First-principles data

We ran PBEsol on a two-dimensional crystal of PtMoS₄ (remark: doubtful: it includes the strain energy of another functional's geometry) and found that its ΔHf is -0.27 eV/atom.
When Cd₃PBi (space group Cmme) is calculated with PET-OMAD-S (machine-learned potential), the ΔHf is 0.14 eV/atom.